Calculated properties

When scandium on the silicon site in zinc-blende carborundum (total spin moment of 0 μB in the +1 charge state and 1 μB in the 0 charge state) is calculated with r2SCAN (remark: the spin is unsure; may be a broken-symmetry spin state; one charge would lose its carrier to a band; such values missed their lab check), the effective phonon energy (charge +1, along the +1/0 configuration coordinate) is 33 meV, the relaxation energy (charge 0, from the geometry of charge +1) is 0.24 eV, the Huang Rhys factor (charge 0, from the geometry of charge +1) is 4.2, the effective phonon energy (charge 0, along the +1/0 configuration coordinate) is 44 meV and the emission width at 0 K (electron capture at charge +1) is 0.26 eV.